Computed values

Nb9Ni2Pt16 (Immm), close pair
functional: HSE06
near-Fermi-level density of states (DOS, window half-width ≈ 0.4 eV): 0.453 states/eV per atom

GeS2Sc5Se3 (No. 8)
functional: r2SCAN
near-Fermi-level density of states (DOS, window half-width ≈ 0.4 eV): 0.231 states/eV per atom
polycrystalline shear modulus in the Voigt-Reuss-Hill approximation: 53.20 GPa
Hill-averaged Young's modulus: 129.5 GPa
Sc5GeSe5–Sc5GeS5 mixing energy (C2/m endmembers as reference): 6.392 meV/atom
Hill-averaged Poisson ratio: 0.217
longitudinal wave speed cL in a polycrystal: 5.876 km/s

Se4Ti5 (No. 87), Zr atom occupying a Ti lattice site (7-fold site), 1 in 15
functional: optB88-vdW
near-Fermi-level density of states (DOS, window half-width ≈ 0.4 eV): 0.791 states/eV per atom

Mo3Si4 (I4/mmm), neutral Mo vacancy (14-fold site), 35-atom cell
functional: PBEsol
near-Fermi-level density of states (DOS, window half-width ≈ 0.4 eV): 0.294 states/eV per atom